Calculated properties

According to r²SCAN, RaCaSn (space group P4/nmm) has a ρ of 5.22 g/cm3 and an E<sub>coh</sub> per atom of 3.02 eV/atom. According to r2SCAN+U, Ca<sub>3</sub>Fe<sub>7</sub>O<sub>13</sub> (space group Cm) has a magnetic moment per atom of 0.00 Bohr magnetons per atom. According to r2SCAN+rVV10, Fe2OCl4 (space group C2/m) has a largest atom-resolved magnetic moment of 3.36 μ_B, a μ_0M_s of 0.00 T and an E(lowest non-FM order) − E(FM) of -308 meV per magnetic atom. At the HSEsol level, LiYP<sub>2</sub>Se<sub>6</sub> (space group P-31c) shows a computed energy gap of 2.59 eV. According to HSE, LiGeP (space group P3m1) has a computed energy gap of 0.93 eV. According to GGA-PBE, K<sub>2</sub>CaVCl<sub>6</sub> (space group P2<sub>1</sub>/c) has a ΔE<sub>f</sub> of -1.90 eV/atom. At the r²SCAN level, Ti2NbPt (space group Ama2) shows a ΔE<sub>f</sub> of -0.65 eV/atom. At the GGA-PBE level, Cs<sub>2</sub>PdBi<sub>2</sub> (space group P4/mmm) shows a ΔE<sub>f</sub> of -0.29 eV/atom. According to G0W0 with the Bethe-Salpeter equation (from r2SCAN), Cs<sub>2</sub>SrMgH<sub>6</sub> (space group Fm-3m) (remark: estimated for the indirect exciton, with the direct one at 5.06 eV) has a computed optical energy gap from BSE on top of G0W0 of 4.72 eV. At the GGA-PBE level, KReCl6 (space group P42/m) shows a magnetic moment per atom of 0.25 Bohr magnetons per atom. At the HSE level, KAgSe (space group P4/nmm) shows a computed energy gap of 1.39 eV. At the PBE+U level, NaAlCrF6 (space group Pc) shows a ΔE<sub>f</sub> of -3.32 eV/atom. According to r2SCAN+U, Ba<sub>3</sub>Mn<sub>5</sub>O<sub>8</sub> (space group P1) has a ρ of 5.15 g/cm3. According to G0W0 with the Bethe-Salpeter equation (from r2SCAN), zirconium nitride chloride (ZrNCl) (space group R-3m) has a lowest direct excitonic transition energy from G₀W₀ and the Bethe–Salpeter equation of 2.86 eV and a computed binding energy of the exciton associated with the optical gap of 0.42 eV. At the GGA-PBE level, Hf<sub>3</sub>Ir<sub>2</sub>Si<sub>3</sub> (space group Cmcm) shows a magnetic moment per atom of 0.00 Bohr magnetons per atom. According to r²SCAN, NaLuMnSc2F12 (space group P1) (remark: the magnetic order is undecided) has a largest atom-resolved magnetic moment of 4.36 μ_B and a μ_0M_s of 0.31 T.